Computed values

According to B2GP-PLYP-D3(BJ)//ωB97X-D3(BJ), the gas-phase dissociative ionization e⁻ + AlMe2(SiH3) → AlMe2⁺ + SiH3 + 2 e⁻ (remark: not checked against measurements) has a thermochemical threshold energy at 0 K of 9.07 eV.
According to ωB97M-V//ωB97X-D3(BJ), the gas-phase dissociative electron attachment e⁻ + FeH(CO)2 → Fe(CO)2 + H⁻ (remark: not checked against measurements; the double hybrid and the other functionals disagree; a ground state's spin is unsure) has a thermochemical threshold energy at 0 K of 1.72 eV.